| crystal | space group | case | functional | remark | result |
|---|---|---|---|---|---|
| orthorhombic LaNi2Al3 | Cmcm | r2SCAN-optimized geometry, lattice parameters a > b > c | r2SCAN with spin–orbit coupling | - | (ρ₀λ)_a, constant mean free path 15.5 ×10⁻¹⁶ Ω m²; ρ₀λ product along b (constant mean free path approximation) 21.3 ×10⁻¹⁶ Ω m²; c-axis ρ₀λ figure of merit in the constant-mean-free-path approximation 24.1 ×10⁻¹⁶ Ω m²; resistivity scaling figure of merit ρλ (constant-λ approximation, from orientation-averaged σ) 19.6 ×10⁻¹⁶ Ω m² |
| pristine Ru(0001) | - | reaction [C2H5S]* + HfCp(NMe2)3 → NMe2* + [C2H5S]Hf(C5H5)(NMe2)2 (HfCp(NMe2)3 = (cyclopentadienyl)tris(dimethylamido)hafnium) at a full inhibitor layer of ethanethiol (bound by EtSH → C2H5S* + ½ H2; 6.3 per nm²), less one molecule per cell,, 1.57 nm² periodic slab, gas held at 10 Pa | transition-state theory on r2SCAN+rVV10 | not checked against measurements; from a constrained structure, not a true saddle; with estimated vibrations | log10 A (s⁻¹), reaction from the adsorbed state, 250 °C 8.4; log k (base 10, k in s⁻¹) for the surface reaction from the adsorbed state at 250 °C -32.0 |
| CHC* + O* -> C2* + OH* on Mo (110) | - | - | RPBE//rev-vdW-DF2 | not checked against measurements | energy change of the surface reaction, each species adsorbed on its own 1.01 eV |
| beta-Si3N4 | P63/m | Pt on Si's site, charge -4, Pt relaxed off the site | HSE06 (partly with r2SCAN force constants) + T-matrix | not checked against measurements; the defect's scattering is probably a little low; a weak resonance can come from the cell's size; this method makes the pure crystal's conductivity far too high | resonance frequency for phonon scattering 2.3 THz |
| gas-phase abstraction reaction of RhCl(CO)2 with SiH3 to give Rh(CO)2 and SiH3Cl | - | - | transition-state theory with Eckart tunneling on PBE0-D3(BJ)//ωB97X-D3(BJ) | not checked against measurements; in ωB97M-V at 300 °C it's limited by collisions, so only an upper bound; overstated, as the saddle lies below the reactants | log10 of the high-pressure-limit rate constant (cm³ molecule⁻¹ s⁻¹) at 100 °C -9.4; log10 of the high-pressure-limit rate constant (cm³ molecule⁻¹ s⁻¹) at 200 °C -9.3; log10 of the high-pressure-limit rate constant (cm³ molecule⁻¹ s⁻¹) at 300 °C -9.3; log10 of the high-pressure-limit rate constant (cm³ molecule⁻¹ s⁻¹) at 400 °C -9.2 |
| wz-GaN:Mg,Ti with 8.33% Mg and 8.33% Ti as percentages of all cation sites | - | stress-free, Ga40Mg4Ti4N48 SQS supercell, one configuration | r2SCAN+rVV10 | - | Bader charge of Ga (average) 1.66 e; Bader charge of Mg (average) 1.70 e; Bader charge of Ti (average) 2.04 e; Bader charge of N (average) -1.70 e |
| Ce-doped Pca21 HfO2, 6.25% of cation sites, with (010)-layered dopants occupying adjacent cation planes in sequence | - | mechanically free, Hf30Ce2O64 cell, lowest of the unconstrained pathways found for reversing the polarization of 32 formula units | HSE06 on r2SCAN+rVV10 geometries | not checked against measurements | polarization reversal barrier 70.5 meV per formula unit |
| CH2C(ads) → CH2(ads) + C(ads) on mixed-terminated (Ni/Si) NiSi(111) | - | - | RPBE//rev-vdW-DF2 | not checked against measurements; the surface itself rearranges | energy change of the surface reaction, each species adsorbed on its own 0.40 eV |